{"compound": "unsaturated As bond with As, Ga and In back-bonds, one each, near the interface of Al₂O₃ on As-terminated In₀.₅Ga₀.₅As(001)", "system": "1.4 Å into the In0.5Ga0.5As from interface 2, the lower As-terminated (001) face of In0.5Ga0.5As against Al2O3, total charge +1, reaction: As-H + H in a bond of the channel → bare As + H2", "method": "HSE06 + transition-state theory with a kT/h prefactor", "remark": "one path at one site in one model; the bonds that change differ from those named; an end point may not be fully relaxed; more than one step, with one saddle converged; the reactants have a lower arrangement; not checked against measurements", "log10(kf/s⁻¹) with zero-point energy correction at 125 °C": -8.2, "log10(kf/s⁻¹) with zero-point energy correction at 400 °C": 0.6}
{"compound": "Al", "space_group": "Fm3̄m, cubic", "system": "tensile axis [100], superimposed isotropic tension held at 2 GPa, remaining stresses relaxed, with the hydrostatically expanded crystal as the stress and strain reference", "method": "DFT-r2SCAN", "lateral strain ε_lat normal to the plane containing the load axis and [010] at 1% longitudinal tensile strain [%]": -0.3, "lateral strain ε_lat normal to the plane containing the load axis and [010] at 2.5% longitudinal tensile strain [%]": -0.7, "lateral strain ε_lat normal to the plane containing the load axis and [010] at 5% longitudinal tensile strain [%]": -1.4, "lateral strain ε_lat normal to the plane containing the load axis and [010] at 7.5% longitudinal tensile strain [%]": -1.9, "lateral strain ε_lat normal to the plane containing the load axis and [010] at 10% longitudinal tensile strain [%]": -2.3, "lateral strain ε_lat normal to the plane containing the load axis and [010] at 12.5% longitudinal tensile strain [%]": -2.7}
{"compound": "atomic H adsorbed on GaAs(100)-(2×2), ending in As dimers with one H each", "system": "adsorbate loading of 0.78 per nm²", "method": "r2SCAN+rVV10", "remark": "at best metastable, as a reacted form is lower in r2SCAN+rVV10; a bond of the surface opens", "d_min(H_ads-As_surf) [Å]": 1.51}
{"compound": "2×1-reconstructed clean Si(001) surface at +3.0% biaxial in-plane strain", "system": "reaction SiH3CH3(g) → SiH2CH3* + H* (dissociative adsorption) at the two atoms of one dimer (bare Si and bare Si), 2.51 nm² simulation cell", "method": "r2SCAN+rVV10", "length of the newly formed Si-Si bond in the product [Å]": 2.35, "length of the newly formed H-Si bond in the product [Å]": 1.49}
{"compound": "bare Cu(111)", "system": "surface Cu atom (bonded to 9 Cu, and to Cl of the adsorbate; level with the adsorbate-free surface's top heavy atom; one of 3 alike) beside reacted SiCl2 (split into ClSi (on Cu) and Cl (on Cu)), coverage 1.14 per nm²", "method": "r2SCAN on r2SCAN+rVV10 geometries", "remark": "other products may be lower", "Cu Bader charge (ground state) [e]": 0.14, "Bader charge on Cu in the core-hole state, including the charge of the hole [e]": 0.63, "range of initial-state Cu 2p3/2 core-level shifts among like atoms (max − min) [eV]": 0.11}
{"compound": "low-density amorphous InGaZnO₄ (4.75 g/cm³)", "system": "In atom (bonded to 5 O at 2.07 to 2.17 Å), pristine structure from quench run 5", "method": "r2SCAN with semicore states", "remark": "such values missed their lab check, which had only other elements; a learned potential made the glass", "¹¹⁵In NQCC (C_Q) [MHz]": 124}
{"compound": "fluorinated monoclinic HfO2(-111), with 18.3 F per nm²", "system": "surface F atom (bonded to Hf; 0.5 Å below the adsorbate-free surface's top heavy atom; one of 2 alike) beside intact adsorbed pyridine, coverage 0.76 per nm²", "method": "HSE06 ΔSCF on r2SCAN+rVV10 geometries", "remark": "its lab check passed, but had no case like this; the surface is metastable, as it has a lower form; a bond of the surface opens", "F 1s BE (vs. E_vac of the adsorbate-free surface, one-point calibration to experiment) [eV]": 691.14}
{"compound": "clean (100) surface of TiN", "system": "surface N atom (bonded to 6 Ti; 2.2 Å below the surface's top heavy atom; one of 13 alike)", "method": "RPBE ΔSCF on r2SCAN+rVV10 geometries", "remark": "its lab check passed, but had no case like this", "N 1s binding energy (referenced to the Fermi level, calibrated to one measured line) [eV]": 397.44, "nitrogen 1s core-electron binding energy shift (ΔCEBE) from the same level in the substrate [eV]": 0.23}
{"compound": "amorphous phase of In-Ga-Zn-O with 2:2:1 cation stoichiometry", "system": "O atom (bonded to 3 Ga; 2.38 Å from the defect) at interstitial H (charge -1; as H on metal; nearest metals Ga at 1.7 Å, Zn at 1.8 Å, Zn at 2.7 Å, Ga at 3.0 Å and Ga at 3.1 Å)", "method": "DFT-r2SCAN", "remark": "such values missed their lab check; a learned potential made the glass; usually not the lowest form at this charge", "¹⁷O QCC (C_Q) [MHz]": 4.60, "EFG asymmetry parameter η": 0.11}
{"compound": "Ni(dmap)2 adsorbed on Ni/Si-terminated NiSi(111)", "system": "dmap: 1-dimethylamino-2-propoxide", "method": "rev-vdW-DF2", "remark": "this method missed its lab check on binding energies; some starts fell apart, so it may be short-lived", "ΔG_ads (harmonic approximation, 200 °C, 10 Pa) [eV]": -1.11, "ΔG_ads (harmonic approximation, 300 °C, 10 Pa) [eV]": -0.82, "ΔG_ads (harmonic approximation, 400 °C, 10 Pa) [eV]": -0.53}
{"compound": "GaN (P63mc) with Zn on 2.08% of the Ga sites (9.2×10²⁰ cm⁻³)", "system": "periodic array of neutral dopants, at the undoped r2SCAN lattice, no spin-orbit coupling", "method": "HSE06 on r2SCAN geometries", "remark": "not checked against measurements", "shift of the valence band maximum on doping, referenced to the host atomic cores [eV]": 0.156, "Bloch spectral weight of the VB edge [%]": 90, "Zn contribution to the valence band maximum [%]": 3.2, "ΔEC on doping (host-core aligned) [eV]": 0.055, "Bloch character retained by the conduction band edge [%]": 100, "Zn character of the CBM [%]": 0.5}
{"compound": "CCCC* → CCC* + C* on Al-terminated θ-CuAl₂(001)", "method": "harmonic transition-state theory on optB88-vdW//rev-vdW-DF2", "remark": "the same calculation in rev-vdW-DF2 missed its lab check on barriers; a much lower path may exist", "log10 of the forward rate coefficient in s⁻¹ at 200 °C": -0.8, "log10 of the forward rate coefficient in s⁻¹ at 300 °C": 1.6, "log10 of the forward rate coefficient in s⁻¹ at 400 °C": 3.3}
{"compound": "ZnO", "system": "N at an interstitial site (Nᵢ), charge +2, spin 1/2, about Cs symmetry, nucleus: Zn with 4 O at 1.93 to 2.15 Å, 2.88 Å from the atom with the most spin, mean of 2 alike", "method": "r2SCAN on HSE06 geometries", "remark": "this charge is never the stable one", "zinc-67 nuclear quadrupole coupling constant (NQCC) [MHz]": 33.8, "integrated spin magnetization in the atom's Voronoi volume [electrons]": 0.009}
{"compound": "gaseous TaMe2", "system": "name: dimethyltantalum", "method": "ωB97M-V//ωB97X-D3(BJ)", "electronic energy difference E(quartet) − E(doublet) [eV]": 0.21}
{"compound": "organosilicate glass (SiCOH) with CH3/Si = 2/3 (Si₂₇C₁₈O₄₅H₅₄ model)", "system": "reaction Si-CH3 + NH3 → Si-NH2 + CH4 of one molecule with one Si-CH3 bond, molecule-free starting structure, one bond selected as typical: 1.83 Å long, 3 O and 1 C on the Si to be attacked, 3 H and 1 Si on the outgoing C, whose other bonds lie at 108°, 111° and 113° to it", "method": "r2SCAN+rVV10", "remark": "the glass is a bond-switching model", "Bader effective charge of the Si being attacked [e]": 3.15, "net atomic charge of the leaving C from Bader analysis [e]": -0.78}
{"compound": "zircon-type HfSiO₄", "system": "missing Hf atom (VHf), charge -3, spin 1/2, about Cs symmetry, nucleus: O with 1 Si at 1.69 Å and 1 Hf at 2.35 Å, with the most spin", "method": "r2SCAN on HSE06 geometries", "remark": "this charge is never the stable one", "¹⁷O nuclear quadrupole coupling e²Qq/h [MHz]": -12.8, "integrated spin magnetization in the atom's Voronoi volume [electrons]": 0.781}
{"compound": "W_n cluster (n = 2) adsorbed on a 1T-phase SnS₂ monolayer", "system": "putative global minimum, including any reaction with the surface", "method": "HSE06+D3(BJ)//r2SCAN+rVV10", "remark": "the same calculation in r2SCAN+rVV10 missed its lab check; it reacts with the surface, and a lower structure may well be missing", "per-atom dissociation energy of the supported cluster into isolated adatoms [eV]": 0.52, "mean adsorption energy per atom relative to free atoms (positive = exothermic) [eV]": 6.94}
{"compound": "orthorhombic Hf₀.₅Zr₀.₅O₂ sandwiched between two TiN(111) electrodes with 5.6 extra O/nm²", "system": "interstitial H (2.5 Å into the orthorhombic Hf0.5Zr0.5O2 from the electrode's outer plane that the polarization points towards; nearest its centre are H at 0.0 Å, Hf at 2.0 Å and Hf at 2.0 Å) in a stack", "method": "PBEsol on r2SCAN geometries", "remark": "atoms' shifts narrowly missed their lab check; one small model of the interface; the oxide has a head-to-head domain wall", "defect-induced Hf 4f BE shift in the initial-state approximation (one atom, 3.3 Å from the defect center) [eV]": -0.12, "defect-induced Ti 2p BE shift without final-state effects (mean of 2 atoms 3.4 Å from the defect center) [eV]": 0.08}
{"compound": "gas-phase reaction Ge(NEtMe)4 + NH3 → Ge(NH2)(NEtMe)3 + HNEtMe", "method": "PBE0-D3(BJ)", "remark": "not checked against measurements", "ΔH(298 K) of reaction [kJ/mol]": 7.7, "reaction entropy ΔSr (298 K, 1 bar) [J/(mol K)]": 57}
{"compound": "pristine W(110)", "system": "reaction HfCp2Me2 → Hf(C5H5)2Me* + Me* (HfCp2Me2 = bis(cyclopentadienyl)dimethylhafnium) at a full inhibitor layer of (dimethylamino)trimethylsilane (bound by SiMe3(NMe2) → SiC5H14N* + ½ H2; 2.0 per nm²), 1.48 nm² periodic slab, gas held at 10 Pa", "method": "transition-state theory on rev-vdW-DF2//r2SCAN+rVV10", "remark": "not checked against measurements; the inhibitors move aside, over an unknown barrier; with estimated vibrations", "Arrhenius activation energy of the reaction from the adsorbed state at 250 °C [eV]": 1.70, "log10 of the first-order rate constant for reaction of the adsorbed species, in s⁻¹, at 250 °C": -6.3, "log₁₀ of the forward reaction rate per surface site (s⁻¹) at 250 °C, back reaction ignored": -15.6}
{"compound": "substitutional O on the S site in a freestanding puckered SnS monolayer", "method": "r2SCAN+rVV10", "remark": "depends on the cell's size; not checked against measurements", "E_form (neutral) relative to the isolated O₂ molecule and α-S [eV]": -1.43}
{"compound": "lone Na atom on a substrate-free pristine InSe single layer", "method": "RPBE on r2SCAN+rVV10 geometries", "remark": "not checked against measurements", "barrier to cross the sheet from its landing position [eV]": 2.43}
{"compound": "surface step CH₂CC* + O* → CHCC* + OH* on the (110) face of molybdenum", "method": "r2SCAN+rVV10//rev-vdW-DF2", "remark": "not checked against measurements", "ΔrE for separately adsorbed species [eV]": 0.65}
{"compound": "free pair of neutral titanium and xenon atoms", "system": "lowest electronic state found, unrestricted calculation", "method": "scalar-relativistic r2SCAN", "net number of unpaired electrons at 0.8 Å": 2, "net number of unpaired electrons at 0.9 Å": 2, "net number of unpaired electrons at 1 Å": 2, "net number of unpaired electrons at 1.1 Å": 4, "net number of unpaired electrons at 1.2 Å": 4, "net number of unpaired electrons at 1.3 Å": 4}